{"compound": "SiC", "space_group": "P3m1", "system": "+3% biaxial strain in the (11-20) plane", "lab value": "unstrained SiC (6H, P63mc): band gap = 3.0 eV (indirect)", "method": "DFT (PBEsol)", "calculated band gap [eV]": 1.36}
{"compound": "FeBa₂O₃", "space_group": "Immm", "method": "r2SCAN+SOC", "calculated band gap [eV]": 0.00}
{"compound": "InPS₃Se", "space_group": "P1", "system": "+3% uniaxial strain along [001], other dimensions held", "method": "PBEsol+D3(BJ)", "calculated band gap [eV]": 2.02}
{"compound": "TiMg₂GeSe₆", "space_group": "R3", "method": "HSE06 hybrid DFT", "calculated band gap [eV]": 0.43}
{"compound": "SnHgCu₂STe₃", "space_group": "Cm", "system": "at 3 GPa", "method": "HSE06 hybrid DFT", "remark": "doubtful", "calculated band gap [eV]": 0.57}
{"compound": "Al2SbBi", "space_group": "I-42d", "method": "DFT (PBEsol)", "calculated band gap [eV]": 0.55}
{"compound": "ZrTi₂S₄Se₂", "space_group": "P3m1", "system": "-0.5% biaxial strain in the (0001) plane", "method": "HSE06+D3(BJ)", "remark": "doubtful", "calculated band gap [eV]": 0.41}
{"compound": "Sn₂Ca₄TeSe₅", "space_group": "C2/m", "method": "r2SCANh", "calculated band gap [eV]": 1.91}
{"compound": "Sc2ZnGa", "space_group": "Fm-3m", "method": "OFR2", "calculated band gap [eV]": 0.00}
{"compound": "Sn₂ZnCdO₆", "space_group": "R3", "method": "r2SCAN+rVV10", "calculated band gap [eV]": 1.97}
{"compound": "PdSr₃Ba₂", "space_group": "Immm", "system": "-2.4% biaxial strain in the (001) plane, other dimensions held", "method": "HSE06 hybrid DFT", "calculated band gap [eV]": 0.00}
{"compound": "AlGaN₂", "space_group": "R3m", "system": "at 2 GPa", "method": "HSE06 hybrid DFT", "calculated band gap [eV]": 4.15}
{"compound": "HfRu2Ge", "space_group": "Fm-3m", "method": "DFT-LDA", "calculated band gap [eV]": 0.00}
{"compound": "Lu₂SrS₂H₄", "space_group": "I4/mmm", "method": "HLE17", "calculated band gap [eV]": 1.68}
{"compound": "Cd₅S₂Te₃", "space_group": "R3m", "method": "HSE06 hybrid DFT", "calculated band gap [eV]": 0.90}
{"compound": "NiO2", "space_group": "P63mc", "system": "+0.75% biaxial strain in the (0001) plane", "method": "HSE06+D3", "calculated band gap [eV]": 2.56}
{"compound": "Ag₂PdLa", "space_group": "R3m", "system": "on the lattice of LaPdCu2", "method": "DFT (PBEsol)", "calculated band gap [eV]": 0.00}
{"compound": "AlB₂N₃", "space_group": "Cm", "system": "-1% uniaxial strain along [100]", "method": "vdW-DF-cx", "calculated band gap [eV]": 2.55}
{"compound": "BaNiZnAs2", "space_group": "I-4m2", "method": "HSE06 hybrid DFT", "calculated band gap [eV]": 0.00}
{"compound": "TiSiO₄", "space_group": "Cmmm", "system": "at 10 GPa", "method": "r2SCAN meta-GGA", "calculated band gap [eV]": 1.51}
{"compound": "CsClF₆", "space_group": "R3̄m", "method": "HISS", "calculated band gap [eV]": 5.20}
{"compound": "Ga₄InPAs₄", "space_group": "R3m", "system": "at 1 GPa", "method": "DD-r2SCANH", "calculated band gap [eV]": 1.02}
{"compound": "SrH2", "space_group": "Pnma", "system": "on the lattice of CaH2", "method": "DFT (PBEsol)", "calculated band gap [eV]": 2.63}
{"compound": "ZnCa₂O₃", "space_group": "Immm", "method": "r2SCAN meta-GGA", "calculated band gap [eV]": 1.63}
{"compound": "Sc₂Ag₂S₃Se", "space_group": "C2", "method": "evGW0@r2SCAN", "calculated band gap [eV]": 3.35}
{"compound": "CdMg₃O₄", "space_group": "P3m1", "system": "on the lattice of Mg3ZnO4", "method": "HSEsol", "calculated band gap [eV]": 2.63}
{"compound": "Ge", "space_group": "P6̄2m", "method": "r2SCAN meta-GGA", "calculated band gap [eV]": 0.00}
{"compound": "Al₃GaGd", "space_group": "I4mm", "method": "HSE03", "calculated band gap [eV]": 0.00}
{"compound": "Mg₅S₂Se₂Te", "space_group": "R3m", "method": "HISS", "calculated band gap [eV]": 2.65}
{"compound": "Ni₅Pt", "space_group": "P4/mmm", "system": "on the lattice of CoNi5", "method": "HSEsol", "remark": "doubtful: the cell isn't fully relaxed", "calculated band gap [eV]": 0.00}
{"compound": "InZnAsSe", "space_group": "R3m", "system": "-1% biaxial strain in the (0001) plane", "method": "PBEsol+D3", "calculated band gap [eV]": 0.27}
{"compound": "RuPt2Al4", "space_group": "R-3m", "system": "+2% uniaxial strain along [0001], other dimensions held", "method": "HSE12s+SOC", "calculated band gap [eV]": 0.00}